DFT results

OFR2 predicts that Rh2Ta (space group C2/m) has a DOS near E_F (about ±0.2 eV) of 0.639 states/eV per atom.
HSE06 hybrid DFT predicts that In2AgNi2Co3 (space group R3m) has a volume of 15.0 Å³ per atom.
HSE06 hybrid DFT predicts that In4CdP4S (space group R3m) has a volume of 25.7 Å³ per atom.
SevenNet-0 (machine-learned potential) gives Cs3RhF6 (space group C2/m) (+1% uniaxial strain along [010]) a volume of 22.3 Å³ per atom.